CsYTe₂ (cesium yttrium telluride) [R3̄m]
functional: r2SCAN+rVV10
dNN(Y–Te): 3.11 angstrom
dNN(Cs–Te): 3.77 angstrom

Nb8Mn [I4/mmm]
functional: DFT (r2SCAN)
dNN(Nb–Mn): 2.81 angstrom
NN Nb–Nb separation: 2.81 angstrom

Pd₁₃Al₂ intermetallic [P1̄]
functional: DFT (r2SCAN)
dNN(Pd–Al): 2.64 angstrom
NN Pd–Pd separation: 2.67 angstrom

antiperovskite Fe3RhN [Pm-3m]
functional: DFT (r2SCAN)
dNN(Fe–N): 1.92 angstrom
dNN(Fe–Rh): 2.71 angstrom